With PBEsol, we obtain for a half-Heusler NiZnSb(110) slab (4.1 Å thick film) an electron work function of 4.59 eV.
With rVV10, we obtain for a FeB-type titanium monosilicide(100) slab (16.1 Å thick film) an electron work function of 3.22 eV.
Calculations on a CuZr2(110) slab in No. 12 (12.0 Å thick film) with PBEsol yield an electron work function of 3.45 eV.
With revPBE, we obtain for the (110) surface of rock-salt PbTe in Fm-3m (6.8 Å film) an electron work function of 4.35 eV. In the lab, PbTe (cubic, Fm-3m) shows a work function of 5 eV (298 K).
With PBEsol, we obtain for the (001) surface of PdNiGeSi in P21/m (12.0 Å film) an electron work function of 4.62 eV.
Calculations on a HfTiSi4(010) slab in No. 38 (7.2 Å thick film) with vdW-DF-C09 yield an electron work function of 4.35 eV.
With PBEsol, we obtain for a slab model of the (110) surface of KHg2 (thickness ≈ 11 Å, Zn substituted for the outermost Hg) an electron work function of 2.83 eV.
Calculations on a Cu3Al2(001) slab in No. 12 (4.2 Å thick film) with PBEsol yield an electron work function of 4.50 eV.
With PBEsol, we obtain for the (010) surface of Li2VMoO4 in C2/m (5.5 Å film) an electron work function of 3.30 eV.
With optB88-vdW, we obtain for a marcasite iron ditelluride(001) slab (7.7 Å thick film) an electron work function of 4.62 eV.
Calculations on a Cs2Rb(010) slab in No. 69 (15.1 Å thick film) with PBE yield an electron work function of 2.08 eV.
With r2SCAN, we obtain for the (110) surface of gupeiite (triiron silicide) (9.9 Å thick film) an electron work function of 4.75 eV.
With optB88-vdW, we obtain for a Si2CGe(100) slab in No. 115 (8.7 Å thick film) an electron work function of 4.50 eV.
Calculations on a sheet of YCl in R-3m (3 layers) with PBEsol yield an electron work function of 4.82 eV.
Calculations on a slab model of the (100) surface of Ti2BC (roughly 9 angstroms thick, using the ordered phase's crystallographic axes, outermost titanium atoms replaced by zirconium) with PBE yield an electron work function of 3.10 eV.
With PBE, we obtain for a MnP-type nickel monogermanide(001) slab (5.7 Å thick film) an electron work function of 4.29 eV.
With PBE, we obtain for a slab model of the (10-10) surface of zinc metal (thickness ≈ 12 Å, Ag substituted for the outermost Zn) an electron work function of 4.65 eV.
With PBEsol, we obtain for a fcc cobalt metal(001) slab (12.1 Å thick film) an electron work function of 4.79 eV. Experimentally, Co (fcc, Fm-3m) has a work function of 5 eV.
With rev-vdW-DF2, we obtain for a TaW(010) slab in No. 10 (15.9 Å thick film) an electron work function of 4.95 eV.
With r2SCAN, we obtain for a trichromium silicide(110) slab in No. 225 (4.0 Å thick film) (remark: doubtful) an electron work function of 4.71 eV. Experiment gives Cr3Si (phase not stated) a work function of 3.23 eV (1400 K, thermionic emission).
Calculations on a niobium hemicarbide(11-20) slab in No. 164 (6.2 Å thick film) with PBEsol yield an electron work function of 3.45 eV.
With PBE, we obtain for P substituting for Se in a sheet of FeSe (5.56% P) (remark: doubtful) an electron work function of 4.35 eV.
With PBE+D3(BJ), we obtain for the (11-20) surface of SrCu2Ga in R-3m (6.4 Å film) an electron work function of 3.44 eV.
With PBEsol, we obtain for a Ni2GaAl2(11-20) slab in No. 156 (6.0 Å thick film) an electron work function of 4.73 eV.
With LDA, we obtain for the (001) surface of cubic TiS2 in Fd-3m (12.0 Å film) an electron work function of 6.06 eV.
With PBEsol, we obtain for a 2D sheet of Sn3Ge3H2 an electron work function of 4.32 eV.
Calculations on an In3GaBi4(001) slab in No. 121 (9.8 Å thick film) with r2SCAN+D3(BJ) yield an electron work function of 4.46 eV.
With r2SCAN, we obtain for the (100) surface of LaPd2Ge2 in I4/mmm (6.6 Å film) an electron work function of 3.97 eV.
With PBEsol, we obtain for a Pt2CdZn(110) slab in No. 123 (4.1 Å thick film) an electron work function of 4.80 eV.
Calculations on a rutile iridium(IV) oxide(100) slab (11.4 Å thick film) with BLYP yield an electron work function of 5.80 eV.
Calculations on the (001) surface of NiCoB2 in P21/m (16.0 Å film) with PBEsol yield an electron work function of 4.69 eV.
With PBE, we obtain for a CoNiSi2(010) slab in No. 26 (11.6 Å thick film) an electron work function of 4.17 eV.